Computed values

When TlAg2GaS4 [I-4] is calculated with r2SCAN shifted to the HSE06 gap, the calculated E_onset − E_g is 0.08 eV, the optical absorption edge at 10 μm⁻¹ (direct transitions only) is 2.16 eV, the direct absorption coefficient at 589 nm is 9.4 per μm and the ideal solar conversion efficiency of a 0.5 micron thick PV cell without phonon-assisted absorption is 31.0 %.